Task: estimate the Boltzmann equation in r2SCAN+U, with Mg's mass set to 50.9 result for MgV2O3 (space group P-3m1) (temperature: 300, mass of: Mg, mass: 50.9) (remark: without scattering by spins).
Answer: κ$_{l}$,avg (300 K, BTE, r2SCAN+U, mass of one element modified) 26.89 W/m·K, largest principal value of the r2SCAN+U BTE lattice thermal conductivity tensor at 300 K after mass substitution on one element 28.28 W/m·K, κ$_{lat}$ along the lowest-conductivity axis (T = 300 K, BTE, r²SCAN+U, mass of one atomic species changed) 24.12 W/m·K, lattice thermal conductivity anisotropy ratio κ$_{max}$/κ$_{min}$ at 300 K (BTE, r2SCAN+U, one element's mass changed) 1.17, r2SCAN+U BTE mean phonon thermal conductivity κ$_{ph}$ at 300 K with no isotope disorder and the mass of one element substituted 27.79 W/m·K and r²SCAN+U phonon BTE thermal conductivity in the a direction at 300 K with a modified mass for one atomic species 28.28 W/m·K

Q: What does Boltzmann equation in r2SCAN+U, with Cu's mass set to 4 give for LuCu6Ta7O22 (space group C2) (temperature: 300, mass of: Cu, mass: 4.0)?
A: The κ$_{l}$,avg (300 K, BTE, r2SCAN+U, mass of one element modified) is 2.61 W/m·K, the largest principal value of the r2SCAN+U BTE lattice thermal conductivity tensor at 300 K after mass substitution on one element is 2.84 W/m·K, the κ$_{lat}$ along the lowest-conductivity axis (T = 300 K, BTE, r²SCAN+U, mass of one atomic species changed) is 2.20 W/m·K, the lattice thermal conductivity anisotropy ratio κ$_{max}$/κ$_{min}$ at 300 K (BTE, r2SCAN+U, one element's mass changed) is 1.29, the r2SCAN+U BTE mean phonon thermal conductivity κ$_{ph}$ at 300 K with no isotope disorder and the mass of one element substituted is 2.61 W/m·K and the mean relative phonon linewidth at 300 K (BTE, r2SCAN+U, one element's mass changed) is 3.44 %.